DFT results

AlCa₂SbO₆ (space group C2/m, No. 12) / r²SCAN / frequency of the lowest Γ-point optical mode (negative values denote imaginary frequencies) 72.49 cm-1
ordered BeMg₀.₅Hg₀.₅Se₂ (space group I4̄, No. 82) / r²SCAN / electron effective mass m* 0.21 m0
Ga₂HgSe₂ (space group R3̄m, No. 166) / GGA-PBEsol (remark: doubtful: it relaxed to a cell whose proportions differ from the given one's by over 8%) / frequency of the lowest Γ-point optical mode (negative values denote imaginary frequencies) 16.50 cm-1 / mean electronic dielectric constant ε_∞ 8.582 / directionally averaged long-wavelength refractive index 2.929
ordered Sr₀.₅Ca₀.₅SO₄ (space group R3̄, No. 148) / r²SCAN (remark: without LO-TO splitting) / ω_max(Γ) 1179 cm-1
Cu₃Mg₂S₄Te (space group R3m, No. 160), +3% uniaxial strain along [0001], other dimensions held / r2SCAN-L / electronic DOS in a window of about ±0.2 eV centered on the Fermi energy 0.683 states/eV per atom
ordered Na₂Al₀.₅In₀.₅I₃ (space group C2/m, No. 12) / r²SCAN / E_f -1.2 eV atom⁻¹
3R-NbS2 (space group R3m), +0.5% biaxial strain in the (0001) plane / OFR2 / electronic DOS in a window of about ±0.2 eV centered on the Fermi energy 0.978 states/eV per atom / Fermi velocity averaged over the Fermi surface 2.081 10⁵ m/s
SnCdLiNaTe₄ (space group I4̄, No. 82) / GGA-PBEsol / B_0 23 GPa